At the r2SCAN level, Ni3Pr (space group R-3m) shows a lowest antisite pair formation energy of 2.02 eV.
At the r2SCAN level, Pt3Pr4Te (space group Cmcm) (elements: metals) shows a lowest antisite pair formation energy of 0.80 eV.
According to r2SCAN, B20 RuSi has a lowest antisite pair formation energy of 2.69 eV.
According to r2SCAN, SnLa3 (space group Pm-3m) (elements: metals) has a lowest antisite pair formation energy of 1.63 eV.
At the r2SCAN level, Cu2PrSi2 (space group I4/mmm) shows a lowest antisite pair formation energy of 1.48 eV.
According to r2SCAN+rVV10, Ag2In2Te3S (space group C2) has a lowest antisite pair formation energy of 0.87 eV.
At the r2SCAN+rVV10 level, In2AgPSe2 (space group I-4m2) shows a lowest antisite pair formation energy of 0.59 eV.
According to r2SCAN+rVV10, RbCu2TaTe4 (space group Ama2) (remark: another defect is cheaper) has a lowest antisite pair formation energy of 2.34 eV.
At the r2SCAN level, Cu3SrSe3 (space group R-3) shows a lowest antisite pair formation energy of 2.16 eV.
At the r2SCAN level, Sn4AuCs3 (space group Pmmn) shows a lowest antisite pair formation energy of 1.46 eV.
At the r2SCAN level, HgAg2GeSeS3 (space group Pc) (elements: metals) shows a lowest antisite pair formation energy of 0.14 eV.
According to r2SCAN+rVV10, Ho4OsTe (space group Pnma) has a lowest antisite pair formation energy of 1.81 eV.
According to r2SCAN, AlLa3Te6 (space group Cmc2_1) has a lowest antisite pair formation energy of 2.15 eV.
According to r2SCAN, Ag2BaTlTe4 (space group I4mm) has a lowest antisite pair formation energy of -0.17 eV.
At the r2SCAN level, ordered Mg0.4Hg0.2Zn0.4Se (space group I-4m2) shows a lowest antisite pair formation energy of -0.03 eV.
According to r2SCAN, NiLaGeH (space group P4/nmm) has a lowest antisite pair formation energy of 2.14 eV.